Calculations on antifluorite dipotassium telluride with PBEsol yield an a of 8.079 Å, a ρ of 2.592 g/cc, a nearest-neighbor distance averaged over all atoms of 3.498 Å, a minimum distance from Te to its nearest neighbors of 3.498 Å and a d_max from Te to its first coordination shell of 3.498 Å. In the lab, K2Te (Fm-3m) shows a = 8.168 Å (antifluorite) and a density of 2.51 g/cm³ (fluorite, X-ray). Calculations on c-boron monophosphide with PBEsol yield an a of 4.520 Å, a ρ of 3.005 g/cc, a nearest-neighbor distance averaged over all atoms of 1.957 Å, a minimum distance from B to its nearest neighbors of 1.957 Å and a d_max from B to its first coordination shell of 1.957 Å. In the lab, BP (F-43m) shows a = 4.538 Å (sphalerite, 298 K, low-temperature form) and a density of 2.97 g/cm³ (cubic). Calculations on Pd (palladium) (under 4 GPa) with PBEsol yield an a of 3.851 Å, a ρ of 12.38 g/cc, a nearest-neighbor distance averaged over all atoms of 2.723 Å, a minimum distance from Pd to its nearest neighbors of 2.723 Å, a d_max from Pd to its first coordination shell of 2.723 Å and a ΔV/V of -1.844 %. Measurements on Pd (Fm-3m) at ambient pressure find a = 3.89 Å (synthetic) and a density of 12.02 g/cm³ (at STP). With r2SCAN, we obtain for Al₂InNAs₂ (space group I-4m2, No. 119) (under biaxial strain of -1% in the (001) plane) an a of 3.785 Å, a unit cell dimension c of 15.88 Å, a ρ of 4.855 g/cc, a nearest-neighbor distance averaged over all atoms of 2.249 Å, a minimum distance from In to its nearest neighbors of 2.552 Å and a d_max from In to its first coordination shell of 2.552 Å.